Within DFT-PBEsol, orthorhombic TiSi$_{2}$ in Cmcm (C49 structure, axes a < c < b, in shear on (010) along [001], other stresses relaxed) (remark: the same calculation in r2SCAN missed its lab check) is found to have a τ$_{ideal}$ (true shear stress, first peak) of 16.8 GPa. Within ωB97M-V//r²SCAN+rVV10, aniline adsorbed on GaN(10-10), with one F on each top Ga and one H on each top N (coverage 1.01 per nm², intact) (remark: not checked against measurements) is found to have an E$_{ads}$ (negative for stable adsorption) of -0.99 eV. Within r²SCAN+rVV10, a free-standing rutile (P42/mnm) SnO$_{2}$(001) slab with 10 cation layers (with 1 HF taken up on each face per 23 Å² cell) (remark: not checked against measurements; sensitive to the arrangement of H; the k-mesh can miss a band edge) is found to have an IP (surface with the higher vacuum level) of 8.56 eV, an IE (lower-E$_{vac}$ face) of 8.50 eV, an electron affinity χ on the side with the higher vacuum level of 6.46 eV, an electron affinity E$_{ea}$ of the termination with the lower vacuum energy of 6.40 eV and a calculated VBM–CBM gap (counting any surface states) of 2.09 eV. Within r²SCAN+rVV10, the reaction H(g) + CH3* → CH4(g) (abstraction by a radical) at a surface Si atom on otherwise H-covered 3C-SiC(001)-2×1 (a neighbouring Si bears H, 1.52 nm² cell) (remark: this method missed its lab check on barriers; a higher saddle may lie on the way; the surface has already gained unpaired spins) is found to have an activation energy from the adsorbed state of 1.34 eV. An In atom (neighbours O at 2.12, 2.18, 2.29, 2.31 and 2.63 Å; H at 1.72 Å; nearest metal In at 3.38 Å; 1.72 Å from the defect) at interstitial H (charge -1; as H on metal; nearest metals In at 1.7 Å, In at 3.1 Å, In at 3.1 Å, In at 3.2 Å and In at 3.5 Å) in amorphous In$_{2}$O$_{3}$ was studied in HSE06 on r²SCAN geometries (remark: such values missed their lab check, which had only other elements; a learned potential made the glass; usually not the lowest form at this charge; includes a lasting rearrangement of the glass), where its ¹¹⁵In quadrupolar coupling constant C_Q equals -505 MHz and its EFG asymmetry parameter η equals 0.47. Within ωB97M-V//ωB97X-D3(BJ), the encounter complex for gas-phase conversion of RhF$_{6}$ and Ga(CH$_{3}$)$_{3}$ into Rh(CH$_{3}$)F$_{5}$ and Ga(CH$_{3}$)$_{2}$F by ligand exchange (quartet) (remark: not checked against measurements) is found to have a H(298 K) − ΣH(free reactants, 298 K) of -335.2 kJ mol⁻¹. Within HSE06 on r²SCAN geometries, a Zn atom (with a share of the trapped electrons; neighbours O at 1.89, 2.04 and 2.07 Å; nearest metal In at 2.56 Å; 2.62 Å from the defect) at interstitial H (charge -1; as a hydroxyl; nearest metals Zn at 2.6 Å, Zn at 2.7 Å, In at 2.7 Å, Ga at 3.0 Å and Zn at 3.2 Å) in amorphous In-Ga-Zn-O (In:Ga:Zn = 2:1:2) (remark: such values missed their lab check; a learned potential made the glass; it may ionize in a larger cell; metals trap two of the electrons, and in HSE06 such forms are almost never as stable as charge +1; includes a lasting rearrangement of the glass) is found to have a nuclear quadrupole coupling constant C_Q of ⁶⁷Zn of 27.8 MHz and an EFG asymmetry parameter η of 0.54. Within DFT-r2SCAN, O$_{\mathrm{N}}$–Al$_{\mathrm{Si}}$ in beta-Si$_{3}$N$_{4}$ in P6$_{3}$/m (in its lowest form at each charge) (remark: not checked against measurements) is found to have a relaxation volume in charge state 0 of 2.7 Å^3, a slope of the defect formation energy versus biaxial strain in the (001) plane (tensile positive) for charge state 0 of -40 meV/%, a strain sensitivity of the defect formation energy under [100] uniaxial tensile stress, signed minimum over orientations (q = 0) of -28 meV/% and a dE_f/dε for uniaxial stress ∥ [100] (ε > 0 in tension, q = 0, max. over orientations) of 6 meV/%.